Computed values

Within r²SCAN, SrCaU2O8 (No. 166) is found to have a ρ_calc of 7.66 g/cm^3, a formation energy ΔEcp relative to the most competing phases of 1 meV/atom and an E_coh of 6.59 eV per atom.
Within r²SCAN, ScGaO3 (C2/m) is found to have a ρ_calc of 4.59 g/cm^3, a formation energy ΔEcp relative to the most competing phases of 0 meV/atom and an E_coh of 6.05 eV per atom.
Measurements on In3PS3 (cubic) find a density of 4.99 g/cm³. In3PS3 (Pmn21) was studied in r2SCAN+rVV10, where its ρ_calc equals 4.27 g/cm^3, its formation energy ΔEcp relative to the most competing phases equals 59 meV/atom and its E_coh equals 3.55 eV per atom.
Within r2SCAN+rVV10, AgMnBr4 (P21/c) is found to have a ρ_calc of 5.08 g/cm^3, a formation energy ΔEcp relative to the most competing phases of 29 meV/atom and an E_coh of 2.83 eV per atom.
Sc4AsTe3 (No. 65) was studied in r²SCAN, where its ρ_calc equals 5.44 g/cm^3, its formation energy ΔEcp relative to the most competing phases equals 48 meV/atom, its E_coh equals 4.61 eV per atom and its total density of states (TDOS) at EF equals 0.55 per eV per atom.
Within r²SCAN, NaPd3B (Pm-3m) is found to have a ρ_calc of 8.01 g/cm^3, a formation energy ΔEcp relative to the most competing phases of 43 meV/atom, an E_coh of 4.21 eV per atom and a total density of states (TDOS) at EF of 0.10 per eV per atom.
Sr2LaTa3O11 (No. 71) was studied in r²SCAN, where its ρ_calc equals 7.03 g/cm^3, its formation energy ΔEcp relative to the most competing phases equals 24 meV/atom and its E_coh equals 7.03 eV per atom.
Within r²SCAN, Tl2Ti4O9 (No. 12) is found to have a ρ_calc of 5.89 g/cm^3, a formation energy ΔEcp relative to the most competing phases of 1 meV/atom and an E_coh of 6.06 eV per atom.
SrCoRuO5 (No. 15) was studied in r²SCAN, where its ρ_calc equals 5.30 g/cm^3, its formation energy ΔEcp relative to the most competing phases equals 41 meV/atom and its E_coh equals 5.12 eV per atom.
Within r²SCAN, A15 V3Ge (ISPIN = 1) is found to have a ρ_calc of 7.05 g/cm^3, an E_coh of 4.86 eV per atom and a total density of states (TDOS) at EF of 1.593 per eV per atom.
Within r²SCAN, Fe2Ni3 (No. 12) is found to have a ρ_calc of 8.65 g/cm^3, a formation energy ΔEcp relative to the most competing phases of 41 meV/atom, an E_coh of 4.72 eV per atom and a total density of states (TDOS) at EF of 0.66 per eV per atom.
NaCu7P8N16 (No. 82) was studied in B3LYP, where its ρ_calc equals 4.86 g/cm^3 and its formation energy ΔEcp relative to the most competing phases equals 51 meV/atom.
Within r²SCAN, Ni2Ga3 (No. 164) is found to have a ρ_calc of 7.98 g/cm^3, a formation energy ΔEcp relative to the most competing phases of -36 meV/atom, an E_coh of 3.98 eV per atom and a total density of states (TDOS) at EF of 0.26 per eV per atom.
Ac2Ru (No. 62) was studied in r²SCAN, where its ρ_calc equals 8.47 g/cm^3, its formation energy ΔEcp relative to the most competing phases equals -24 meV/atom, its E_coh equals 4.66 eV per atom and its total density of states (TDOS) at EF equals 0.35 per eV per atom.
CrHfTe4 (No. 10) was studied in r2SCAN+rVV10, where its ρ_calc equals 7.20 g/cm^3, its formation energy ΔEcp relative to the most competing phases equals 31 meV/atom, its E_coh equals 4.06 eV per atom and its total density of states (TDOS) at EF equals 0.36 per eV per atom.
HfZr2N (P63/mmc) was studied in r2SCAN+rVV10, where its ρ_calc equals 8.78 g/cm^3, its E_coh equals 6.86 eV per atom and its total density of states (TDOS) at EF equals 0.799 per eV per atom.
Within r2SCANh, Ag7Cd4PdGe4S16 (No. 1) is found to have a ρ_calc of 4.82 g/cm^3 and a formation energy ΔEcp relative to the most competing phases of 36 meV/atom.
Measurements on BiMg2VO6 (Cmcm) find a density of 5.093 g/cm³ (single crystal, calculated from X-ray cell, single-crystal X-ray diffraction). Within r²SCAN, BiMg2VO6 (No. 63) is found to have a ρ_calc of 5.08 g/cm^3, a formation energy ΔEcp relative to the most competing phases of 7 meV/atom and an E_coh of 5.21 eV per atom.
Mg6Ga7O16 (No. 220) was studied in r²SCAN, where its ρ_calc equals 3.70 g/cm^3, its formation energy ΔEcp relative to the most competing phases equals 235 meV/atom, its E_coh equals 4.84 eV per atom and its total density of states (TDOS) at EF equals 0.05 per eV per atom.
Within r²SCAN, LiAgO (I4/mmm) is found to have a ρ_calc of 5.48 g/cm^3, a formation energy ΔEcp relative to the most competing phases of -7 meV/atom and an E_coh of 3.54 eV per atom.
Measurements on MoN (hexagonal) find a density of 9.18 g/cm³ (theoretical density). Within GGA-PBEsol, MoN (P63/mmc) is found to have a ρ_calc of 9.31 g/cm^3, a formation energy ΔEcp relative to the most competing phases of 21 meV/atom and a total density of states (TDOS) at EF of 0.37 per eV per atom.
Within r²SCAN, Sm2RuGa3 (No. 194) is found to have a ρ_calc of 8.79 g/cm^3, a formation energy ΔEcp relative to the most competing phases of 6 meV/atom and a total density of states (TDOS) at EF of 0.30 per eV per atom.
Within r2SCAN+U+rVV10, Ni2ScSbO6 (No. 146) is found to have a ρ_calc of 5.85 g/cm^3 and a formation energy ΔEcp relative to the most competing phases of 3 meV/atom.
Within r2SCAN+rVV10, In7TiAs8S32 (No. 82) is found to have a ρ_calc of 3.39 g/cm^3, a formation energy ΔEcp relative to the most competing phases of 113 meV/atom and an E_coh of 3.39 eV per atom.